Simulation summary

Task: estimate the r2SCAN result for ordered Ba0.5Sr1.5Sn in No. 26.
Answer: elastic constant (C44) 15.5 GPa, elastic constant (C55) 22.3 GPa and elastic constant (C66) 15.9 GPa

Q: What does r2SCAN give for ScIr6Si4 in P-6m2?
A: The elastic constant (C11) is 420 GPa, the elastic constant (C12) is 184 GPa, the elastic constant (C13) is 197 GPa, the elastic constant (C33) is 389 GPa and the elastic constant (C44) is 104 GPa.

Task: estimate the r2SCAN result for Mg2Ni3Al9 in C2/c.
Answer: elastic constant (C46) 12.2 GPa

Task: estimate the r2SCAN result for Al3AuNi4 in No. 123.
Answer: elastic constant (C11) 282 GPa, elastic constant (C12) 98.2 GPa, elastic constant (C13) 163 GPa, elastic constant (C33) 209 GPa, elastic constant (C44) 115 GPa and elastic constant (C66) 33.5 GPa

Q: What does r2SCAN give for In5Mg6Sb in No. 10?
A: The elastic constant (C44) is 13.3 GPa, the elastic constant (C55) is 18.5 GPa, the elastic constant (C66) is 13.5 GPa, the elastic constant (C15) is 3.2 GPa, the elastic constant (C25) is 1.8 GPa and the elastic constant (C35) is 0.7 GPa.

Task: estimate the r2SCAN result for K4H5PO16S3 in No. 1.
Answer: elastic constant (C45) -2.7 GPa, elastic constant (C46) -0.9 GPa and elastic constant (C56) 0.3 GPa

Task: estimate the r2SCAN result for Sr3SF3 in No. 148.
Answer: elastic constant (C15) -1.2 GPa

Q: What does r2SCAN give for SnAlNb6 in No. 38?
A: The elastic constant (C11) is 295 GPa, the elastic constant (C12) is 142 GPa, the elastic constant (C13) is 84.5 GPa, the elastic constant (C22) is 234 GPa, the elastic constant (C23) is 117 GPa and the elastic constant (C33) is 282 GPa.

Task: estimate the r2SCAN+rVV10 result for C8H4N8 in P21.
Answer: elastic constant (C44) 10.5 GPa, elastic constant (C55) 7.9 GPa, elastic constant (C66) 11.0 GPa, elastic constant (C15) 5.2 GPa, elastic constant (C25) -3.9 GPa and elastic constant (C35) 1.3 GPa

Q: What does r2SCAN give for InZnZrMg in No. 47?
A: The elastic constant (C11) is 148 GPa, the elastic constant (C12) is 67.5 GPa, the elastic constant (C13) is 56.4 GPa, the elastic constant (C22) is 153 GPa, the elastic constant (C23) is 38.3 GPa and the elastic constant (C33) is 136 GPa.

Q: What does r2SCAN give for In3Cu2Zr3 in No. 189?
A: The elastic constant (C11) is 176 GPa, the elastic constant (C12) is 68.0 GPa, the elastic constant (C13) is 94.0 GPa, the elastic constant (C33) is 124 GPa and the elastic constant (C44) is 75.6 GPa.

Task: estimate the r2SCAN+rVV10 result for ZrTiTe4 in P2/m.
Answer: elastic constant (C46) -5.6 GPa

Q: What does r2SCAN+rVV10 give for La4GeTe3 in Cmmm?
A: The elastic constant (C11) is 99.3 GPa, the elastic constant (C12) is 16.2 GPa, the elastic constant (C13) is 61.7 GPa, the elastic constant (C22) is 146 GPa, the elastic constant (C23) is 15.2 GPa and the elastic constant (C33) is 102 GPa.

Task: estimate the r2SCAN result for W7V2 in No. 164.
Answer: elastic constant (C11) 462 GPa, elastic constant (C12) 203 GPa, elastic constant (C13) 214 GPa, elastic constant (C33) 450 GPa, elastic constant (C44) 143 GPa and elastic constant (C14) -19.9 GPa

Q: What does r2SCAN+U give for Sc2AlCrO6 in R3?
A: The elastic constant (C15) is -12.3 GPa.

Task: estimate the r2SCAN+U result for FeCoSb4O12 in No. 65.
Answer: elastic constant (C44) 92.4 GPa, elastic constant (C55) 98.5 GPa and elastic constant (C66) 46.3 GPa

Task: estimate the r2SCAN result for Ga4Pt3CoY2 in No. 115.
Answer: elastic constant (C11) 135 GPa, elastic constant (C12) 119 GPa, elastic constant (C13) 118 GPa, elastic constant (C33) 177 GPa, elastic constant (C44) 41.9 GPa and elastic constant (C66) 38.7 GPa

Q: What does r2SCAN+rVV10 give for CsScGeCl6 in P312?
A: The elastic constant (C11) is 28.6 GPa, the elastic constant (C12) is 21.8 GPa, the elastic constant (C13) is 13.4 GPa, the elastic constant (C33) is 18.0 GPa, the elastic constant (C44) is 7.6 GPa and the elastic constant (C15) is 4.1 GPa.

Q: What does r2SCAN+rVV10 give for C12H8N2NaO8P in No. 2?
A: The elastic constant (C45) is -0.9 GPa, the elastic constant (C46) is 0.4 GPa and the elastic constant (C56) is 0.4 GPa.

Task: estimate the r2SCAN+rVV10 result for CuBi2F12 in No. 2.
Answer: elastic constant (C44) 18.8 GPa, elastic constant (C55) 22.8 GPa, elastic constant (C66) 14.9 GPa, elastic constant (C14) -3.3 GPa, elastic constant (C15) -0.1 GPa and elastic constant (C16) -3.4 GPa

Task: estimate the r2SCAN result for CoYC in No. 131.
Answer: elastic constant (C11) 337 GPa, elastic constant (C12) 39.7 GPa, elastic constant (C13) 67.1 GPa, elastic constant (C33) 217 GPa, elastic constant (C44) 52.1 GPa and elastic constant (C66) 37.9 GPa

Q: What does r2SCAN give for Mo5NbTa6 in No. 65?
A: The elastic constant (C44) is 51.2 GPa, the elastic constant (C55) is 44.1 GPa and the elastic constant (C66) is 92.3 GPa.

Task: estimate the r2SCAN+rVV10 result for Ga2InCl7 in No. 33.
Answer: elastic constant (C11) 21.7 GPa, elastic constant (C12) 6.5 GPa, elastic constant (C13) 11.5 GPa, elastic constant (C22) 22.7 GPa, elastic constant (C23) 11.8 GPa and elastic constant (C33) 20.3 GPa

Task: estimate the r2SCAN result for PtZnMgO4 in No. 74.
Answer: elastic constant (C44) 77.2 GPa, elastic constant (C55) 62.4 GPa and elastic constant (C66) 52.4 GPa